Simulation summary

Formula  Space group  System  Functional  Remark  Electron band mass [m0]
C₈H₁₀N₂  P2₁/c  at 2 GPa  HSE06+D3(BJ)  doubtful  1.51
MgScInSiO₆  R3  -  AM05  -  0.42
HfS2Br2  C2/m  -  r²SCAN+D3(BJ)  doubtful  1.40
ZnLuAlS4  I-4  -  DFT (LDA)  -  0.71
alpha-AgGaO₂  -  -  WC  -  0.31
Li2NbVS4  P-6m2  -  DFT-r2SCAN  doubtful: the gap is so narrow that the bands may be inverted  0.86
FrAgSnCl₂F₄  C2  +0.8% biaxial strain in the (001) plane  DFT-r2SCAN  -  0.61
PbCd₅S₄Se₂  P3m1  -  DFT-PBEsol  -  0.16
Li₅PO₅  C2/m  -  DFT-HSE06  -  0.79
Li₃NbO₄  I4̄2m  on the lattice of Li3VO4  r²SCAN-L  doubtful  3.34
C₆H₈Te₄  P1  at 4 GPa  HSE06+D3(BJ)  -  0.74
C16H12Te2  P21/c  -  mBEEF  doubtful  8.53
CaLaAuSSe₂  Cmcm  at 2 GPa  DFT-r2SCAN  -  0.28
Ga₂Al₂B₃N₇  Imm2  -  DFT-PBEsol  -  0.61
PbCdSnS3  P3m1  -  DFT-HSE06  doubtful  0.20
CuAgSbO₃  Pc  at 10 GPa  DFT-PBEsol  -  1.66
BaTl₂Se₂O₈  R3̄m  -  DFT-r2SCAN  -  0.60
K₃AsS₄  I4̄3m  on the lattice of Rb3AsS4  DFT-HSE06  -  0.47
K₂LiAgPbO₄  Cm  -  DFT-PBEsol  doubtful: the gap is so narrow that the bands may be inverted  0.34
CsCaBi  P4/nmm  at 3 GPa  DFT (LDA)  -  0.16
C7H8Cl2O4  C2  at 2 GPa  TASK  doubtful  5.31
C5H6N2O4  P-1  at 3 GPa  r²SCAN+D3(BJ)  doubtful  2.48
InGa₂TeSe₂  -  sheet, +1% uniaxial strain in its plane, at right angles to a shortest lattice vector  DFT (LDA)  -  0.15
NaFeAlH₆  P312  +0.75% biaxial strain in the (0001) plane  DFT-PBEsol  -  1.06